Simulation summary

formula; symmetry; system; theory; remark; result
the reaction RuH2(PF3)4* → RuH(PF3)4* + H* on Al-terminated RuAl(100) precovered with 4.3 C2H5 per nm²; -; 1.61 nm² cell; harmonic transition-state theory on RPBE//rev-vdW-DF2; "the program warned about an electronic state; may be too fast, as any rise to the separated fragments isn't counted"; log10 of the reactive uptake coefficient at 300 °C, excluding site blocking by the layer -34.4
Ru(0001) surface with a 1/4 ML p(2×2) oxygen adlayer in hcp hollow sites; -; Cl atom (bonded to Nb, and to 2 Ru of the surface) of intact adsorbed NbCl5, surface concentration Γ = 0.99 nm⁻²; r2SCAN ΔSCF on r2SCAN+rVV10 geometries; its lab check passed, but had no case like this; Cl 2p3/2 BE (vs. E_F, one-point calibration to experiment) 198.72 eV
polar orthorhombic ZrO2 (space group Pca2_1) with 6.25% of the cations replaced by La and 6.25% by Ta; -; epitaxially strained to the (001) plane of the polar phase at +2% biaxial strain, in its own lowest-energy orientation, single Zr28La2Ta2O64 SQS; DFT (r2SCAN); not checked against measurements; "short lattice constant of the pseudocubic cell 5.054 angstrom; intermediate axis length of the pseudocubic unit cell 5.210 angstrom; longest pseudocubic lattice constant 5.415 angstrom"
W; Im-3m; kink in the step along [001] on the (110) surface, unreconstructed, from the vicinal (14 7 -1) surface with kinks 11.0 Å apart and terraces 6.7 Å wide; RPBE on rescaled PBEsol geometries; "the same calculation in r2SCAN+rVV10 missed its lab check; not converged with the slab's thickness or the k-mesh; negative in at least one functional, perhaps from numerical error or the kinks' interaction"; kink creation energy -15 meV